Calculated properties

Crystal & Symmetry & measured & Method & Result \\
\hline
orthorhombic ZnGeN2 & Pna2_1, no. 33 & - & DFT-r2SCAN & ρ_calc 6.05 g/cm3; decomposition energy ΔEd (compound minus competing phases) -231 meV/atom; cohesion energy 4.04 eV per atom \\
Sc7In8HfSe16 & C2/m, no. 12 & - & HSEsol & ρ_calc 5.60 g/cm3; decomposition energy ΔEd (compound minus competing phases) 67 meV/atom \\
TiNb12Sn3 & Pmmm, no. 47 & - & DFT-r2SCAN & ρ_calc 8.53 g/cm3; decomposition energy ΔEd (compound minus competing phases) -5 meV/atom; cohesion energy 5.89 eV per atom; total DOS at the Fermi energy 1.10 per eV per atom \\
Y2InSe & Cmcm, no. 63 & - & r2SCAN+rVV10 & ρ_calc 5.98 g/cm3; decomposition energy ΔEd (compound minus competing phases) -8 meV/atom; cohesion energy 4.86 eV per atom; total DOS at the Fermi energy 0.43 per eV per atom \\
Zr15MnSi16 & C2, no. 5 & - & DFT (LDA) & ρ_calc 5.82 g/cm3; decomposition energy ΔEd (compound minus competing phases) 65 meV/atom; total DOS at the Fermi energy 0.30 per eV per atom \\
CaNi4O6 & Cmcm & - & DFT-r2SCAN & ρ_calc 5.76 g/cm3; decomposition energy ΔEd (compound minus competing phases) 44 meV/atom; cohesion energy 4.92 eV per atom; total DOS at the Fermi energy 0.27 per eV per atom \\
BaMg2Hg9 & I4_1/amd, no. 141 & - & DFT-r2SCAN & ρ_calc 11.20 g/cm3; decomposition energy ΔEd (compound minus competing phases) 26 meV/atom; cohesion energy 1.05 eV per atom; total DOS at the Fermi energy 0.31 per eV per atom \\
Ba2SrTeO6 & Fm-3m & - & DFT-r2SCAN & ρ_calc 6.11 g/cm3; decomposition energy ΔEd (compound minus competing phases) 8 meV/atom; cohesion energy 5.07 eV per atom \\
CeCuSn & P6_3/mmc, no. 194 & - & DFT-r2SCAN & ρ_calc 7.30 g/cm3; decomposition energy ΔEd (compound minus competing phases) 9 meV/atom; cohesion energy 4.31 eV per atom; total DOS at the Fermi energy 0.15 per eV per atom \\
In2MoO6 & P4_2/mnm, no. 136 & - & r2SCAN+U+rVV10 & ρ_calc 6.37 g/cm3; decomposition energy ΔEd (compound minus competing phases) 41 meV/atom \\
BaPt5 & P6/mmm, no. 191 & density 16.21 g/cm³ (CaCu5 type, X-ray density, X-ray powder diffraction) & DFT-r2SCAN & ρ_calc 15.90 g/cm3; decomposition energy ΔEd (compound minus competing phases) -90 meV/atom; cohesion energy 5.64 eV per atom; total DOS at the Fermi energy 0.50 per eV per atom \\
2H-NbTe2 & P6_3/mmc, no. 194 & NbTe2 (C2/m): density 7.6 g/cm³ & rev-vdW-DF2 & ρ_calc 7.18 g/cm3; decomposition energy ΔEd (compound minus competing phases) 32 meV/atom; total DOS at the Fermi energy 1.17 per eV per atom \\